Calculated properties

ZnTe (F-43m, no. 216), non-dissociated screw dislocation, Burgers vector b = 1/2⟨110⟩, ξ = ⟨110⟩, lowest-energy core configuration among those tried, dipole supercell, d_core–core = 21 Å
functional: DFT (r2SCAN)
remark: not checked against measurements
minimum Zn-Te bond length in the core: 2.50 Å
largest Zn–Te bond distance in the core region: 2.80 Å